First-principles data

At the MACE-MPA-0+D3(BJ) (machine-learned potential) level, the neutral As(In) defect (site 1 of 2) in AsGa2InN2 [P3m1, trigonal] (relative to the pure elements, supercell of 48 atoms) shows an E_f of 1.98 eV.
At the vdW-DF2 level, D022 Al3Ta [I4/mmm, tetragonal] shows a near-Fermi-level density of states (DOS, window half-width ≈ 0.4 eV) of 0.185 states/eV per atom.
At the GGA-PBEsol level, the (010) surface of Sc3RhCo2Ge3 [Amm2] (11.0 Å film) shows a workfunction of 3.76 eV.
At the HSE06 level, the neutral H(i) defect in MgO7Zn6 [R3m, rhombohedral] (calculated in a cell of 42 atoms) shows a computed HOMO-LUMO gap of 0.000 eV.
At the HSE06 level, a (11-20)-oriented surface of C2InNb4P [P-6m2, hexagonal] (8.0 Å thick film) shows a computed band gap Eg of 0.00 eV.
At the HISS level, a (10-10)-oriented surface of Ga5RhZr3 [P-62m, hexagonal] (11.4 Å thick film) (remark: doubtful: it includes the strain energy of another functional's geometry) shows an E_surf of 1.63 J m-2.
According to MACE-MPA-0 (machine-learned potential), Ag5CuO8Zn [Immm, orthorhombic] has a polycrystalline shear modulus in the Voigt-Reuss-Hill approximation of 17.09 GPa, a Young's modulus E in the Hill approximation of 48.38 GPa, a highest Γ-point phonon frequency of the simulation cell of 544.6 1/cm, an alloy formation enthalpy from the Fm-3m parent compounds Cu6ZnO8 and Ag6ZnO8 of -6.268 meV per atom, a Voigt-Reuss-Hill Poisson ratio ν_VRH of 0.415 and a vL (polycrystal) of 4.548 km/s.
At the HSE06 level, the As(S) defect in FGdS [P4/nmm, tetragonal] (sublattice concentration 1/8) shows a computed HOMO-LUMO gap of 0.735 eV, a total magnetic moment per cell of 57 μ_B and a highest spin moment of any atom of 6.914 μ_B.
At the HSE06 level, a (11-20)-oriented surface of BaCuSi [P-6m2, hexagonal] (12.3 Å thick film) shows a workfunction of 2.82 eV.
According to N12, AgCo2Cu [P3m1, trigonal] (remark: doubtful: it includes the strain energy of another functional's geometry) has a heat of formation of 0.20 eV atom⁻¹.
According to r2SCAN+D3(BJ), the Zn(Ga) defect (next to 4 Sb) in As2Ga7P2Sb3 [P1, triclinic] (sublattice concentration 1/14) has a substitutional energy of 0.45 eV.
According to GGA-PBEsol, the neutral v(O) defect (next to 1 Mo) in MoO10TiV2 [P4, tetragonal] (relative to the pure elements, supercell of 28 atoms) has an E_f of 4.12 eV.
According to r²SCAN, a (10-10)-oriented surface of Au3InMg4 [R-3m, rhombohedral] (4.1 Å thick film) has a workfunction of 3.59 eV.
At the HSE06 level, the (110) surface of Y3Au2Zn3 [Cmcm] (8.1 Å film) shows a workfunction of 3.48 eV.
At the GGA-PBEsol level, the P(O) defect (5-fold site) in high-temperature hexagonal Al2BaO4 (sublattice concentration 1/24) shows a total magnetic moment per cell of 1 μ_B and a highest spin moment of any atom of 0.404 μ_B.
At the HSE06 level, the (11-20) surface of Ta4CN3 [P-6m2] (5.9 Å film) shows a workfunction of 4.48 eV.